Calculated properties

With r²SCAN on HSE06 geometries, we obtain for a substitutional tungsten impurity at the hafnium site adjacent to a vacancy on the oxygen sublattice in monoclinic HfO2 (charge +1, spin 1/2, on the O site with 4 Hf at a mean 2.20 Å, about C1 symmetry, nucleus: Hf with 6 O at 2.00 to 2.23 Å, 3.48 Å from the atom with the most spin) (remark: hardly checked against measurements for such a metal; the isotropic part lacks core polarization) an isotropic ¹⁷⁷Hf hyperfine coupling a of -10.6 MHz and an axial ¹⁷⁷Hf hyperfine coupling b (A∥ = a + 2b) of -0.82 MHz.